Computed values

| formula | symmetry | method | hyperbolic window width [eV] | avg. Im ε_inter for λ from 800 to 2500 nm |
|---|---|---|---|---|
| intermetallic GaSn2 | C2/m | r²SCAN | 0.00 | 57 |
| Sr5Al4 | C2/m | r²SCAN | 0.00 | 24 |
| intermetallic Ca2Pt2Zn15 | R-3m | r²SCAN | 0.00 | 75 |
| yttrium scandium sulfide YSc4S4 | C2/m | r²SCAN | 0.00 | 35 |
| intermetallic Y2RhIr3Ga4 | P-4m2 | r²SCAN | 0.00 | 33 |
| intermetallic Ta2NiRh | I4/mmm | r²SCAN | 0.00 | 40 |
| intermetallic Y2PdPt4Ga3 | P-4m2 | r²SCAN | 0.00 | 40 |
| Y3As2S | Immm | r²SCAN | 0.00 | 0.82 |